First-principles data

InBiF₈ (space group C2/c) / HSE06+D3 / net spin moment 0.00 μB/atom
Ba2Pb2As2O (space group R-3m) / vdW-DF3-opt2 / net spin moment 0.00 μB/atom
Bi₂Sr₂O₅ (space group P2₁/m) / HSE06 / net spin moment 0.00 μB/atom
PtTi₃C₂ (space group P6₃/mmc) / r2SCAN / net spin moment 0.00 μB/atom
CuGe₁₂Si₁₆P₃ (space group P1) / r2SCAN / net spin moment 0.00 μB/atom
CrCdBa₂O₆ (space group Fm3̄m) / r2SCAN+U / net spin moment 0.00 μB/atom
monoclinic VLaO₄ / r2SCAN / net spin moment 0.00 μB/atom
LiTa3C2S2 (space group R-3m) / r2SCAN / net spin moment 0.00 μB/atom
SrBa₂TeO₆ (space group I4/m) / r2SCAN+rVV10 / net spin moment 0.00 μB/atom
HfSb₅Se₁₂ (space group P1̄) / r2SCAN+rVV10 / net spin moment 0.00 μB/atom
LiBaN (space group P42/mmc) / r2SCAN / net spin moment 0.00 μB/atom
NaKSi₁₀O₂₁ (space group P2/c) / r2SCAN+rVV10 / net spin moment 0.00 μB/atom